Computed values

crystal & space group & theory & remark & mixing energy relative to Sb and As in the R-3m structure [meV/atom] \\
\hline
rhombohedral Sb3As & R3m, No. 160 & PBEsol & doubtful: it includes the strain energy of another functional's geometry & 7.570 \\